DFT results

BC on Ni/Si-terminated NiSi(111) was studied in r²SCAN+rVV10//rev-vdW-DF2 (remark: the same calculation in rev-vdW-DF2 missed its lab check), where its formation energy relative to BH3(g), CH4(g) and H2(g) equals 0.93 eV.
interstitial H near the a-Al2O3/a-SiO2 interface (4.9 Å from interface 2 in a-Al2O3, bonded to 1 O for q = +1 and to 2 Al for q = -1, EF at the VBM of a-Al2O3, relative to H2 molecules) was studied in HISS (remark: one site in one model; not checked against measurements), where its formation energy of the defect with charge q = +1 equals -3.85 eV.